First-principles data

DFT-r2SCAN gives Mn3 Ni2 Zn1 (C2/m) a formation energy of -0.17 eV per atom. DFT-r2SCAN gives Ca2 Cu6 Mg2 Zn9 (R-3m) a net magnetic moment of 0.00 μB per atom. DFT-r2SCAN gives Li2BaMg4 (I4/mmm) a ratio of the second-greatest to the greatest of the three principal plasma energies of 0.86, a share of sunlight that a flat surface absorbs of 28 %, a transmittance of daylight through a film 10 nm thick of 29 %, a plasmonic quality −ε1/ε2 at 350 nm of 1.64, a reflectance at 350 nm of 68 % and a contrast of the reflectance between polarisations at 350 nm of 7 points. Boltzmann equation in r2SCAN+rVV10 gives Cr1 S3 Si1 (P-31m) (remark: without scattering by spins) a ratio of the best direction's lattice thermal conductivity to the worst's at 300 K by the Boltzmann equation in r2SCAN of 20.49, a lattice thermal conductivity in its worst direction at 300 K by the Boltzmann equation in r2SCAN of 2.31 W/(m K) and a mean lattice thermal conductivity in r2SCAN with dispersion forces at 300 K of 32.3 W/(m K). DFT-r2SCAN predicts that a (2 0 1)-oriented surface of Ru1 Se1 Te1 (P2_13) has a surface energy of 1.23 J/m². r2SCAN+rVV10 predicts that ordered Mg0.25Cd0.75Te (Amm2) has a volume of 34.3 Å³ per atom. r2SCAN+rVV10 gives a (1 0 0)-oriented surface of Bi1 K1 Sr1 (Pnma) an ionization potential of 2.84 eV. DFT-HSE06 gives Ca1 Ga2 P2 (P6_3/mmc) a volume of 21.1 Å³ per atom. strained cells' levels (r2SCAN, without spin-orbit coupling) gives In1 Se2 Tl1 (I4/mcm) an electrons' deformation potential of 4.1 eV. r2SCAN+D4 gives the (001) surface of anorpiment (As2S3) (P-1) a surface energy of 0.13 J/m². DFT-r2SCAN predicts that a (1 0 0)-oriented surface of Li1 N1 Ru7 (Cmc2_1) has a surface energy of 1.07 J/m². derived from AMSET without the carriers' screening of phonons (r2SCAN's bands fitted to HSE06's, with spin-orbit coupling), and from the phonons' Boltzmann equation (r2SCAN+D4) predicts that Cd1 I2 Sb2 (R-3m) (temperature: 300) has a peak figure of merit with electrons at 900 K for the lattice scaled from 300 K of 1.26. DFT-r2SCAN gives Bi2 N7 P3 (P-42_1m) a bulk modulus of 139 GPa. rev-vdW-DF2 predicts that Au1 Si2 (Pbca) has a density of 7.85 g/cm³, an energy above competing phases of 91 meV/atom and a states at Fermi level of 0.28 per eV per atom. DFT-r2SCAN predicts that B1 O3 Sc1 (P2_1/c) (temperature: 300) has a share of the heat-carrying phonons' scattering that is by four-phonon collisions at 300 K by the Boltzmann equation in r2SCAN of 16.2 % and a free path beyond which half of the heat is carried at 300 K by the Boltzmann equation in r2SCAN of 4.2 nm. r2SCAN+rVV10 gives F7 O1 P1 (Amm2) a density of 2.27 g/cm³, an energy above competing phases of 56 meV/atom and a cohesive energy of 3.27 eV/atom. r2SCAN+rVV10 predicts that Cd4SeS3 (P-43m) has a net magnetic moment of 0.00 μB per atom. DFT-HSE06 predicts that Cr1 F6 Li1 Tl2 (Fm-3m) has a volume of 14.4 Å³ per atom. r2SCAN+rVV10 predicts that P2 S6 Sn1 (Cc) has a net magnetic moment of 0.00 μB per atom. DFT-HSE06 gives B1 N1 (Amm2) a formation energy of -1.17 eV per atom. In the lab, B1 N1 (phase not stated) shows a formation enthalpy of -254.4 kJ/mol (298 K). DFT-r2SCAN gives W6O15N (Cm) a volume of 13.4 Å³ per atom. DFT-r2SCAN predicts that a (1 1 0)-oriented surface of Cu4 Mn1 Y1 (F-43m) has a work function of 3.88 eV. r2SCAN, of the electrons alone, at long wavelengths gives O9 Se2 Ta2 (C2/m) a birefringence of 0.036 and a refractive index of 1.972. DFT-r2SCAN predicts that Cu2 La3 O6 (I4/mmm) has a net magnetic moment of 0.00 μB per atom. DFT-HSE06 predicts that pseudobrookite Ga2TiO5 has a volume of 11.1 Å³ per atom. DFT-r2SCAN predicts that Cu2Zn2Ga (P3m1) has a shear modulus of 54 GPa and a Young's modulus of 140 GPa. Ziman's formula (on r2SCAN's electron-phonon coupling, with PBEsol's spin-orbit correction) gives B3 Be1 Hf2 (Fmmm) a rise of the phonon-limited resistivity with temperature at 300 K of 0.486 % per K. DFT-r2SCAN predicts that ordered CuBSe1.5S0.5 (C2) has a volume of 16.1 Å³ per atom. DFT-r2SCAN predicts that Ge3 Tc4 Zr1 (Im-3m) has a bulk modulus of 223 GPa. DFT-r2SCAN gives ordered HgGeAs0.5P1.5 (C2) a density of 6.42 g/cm³, an energy above competing phases of 22 meV/atom and a cohesive energy of 2.72 eV/atom. r2SCAN+rVV10 predicts that Nb1 Rb1 S2 (P6_3/mmc) has a volume of 20.9 Å³ per atom. DFT-r2SCAN gives Mn1 Nb3 Se6 (P6_322) a volume of 21.0 Å³ per atom.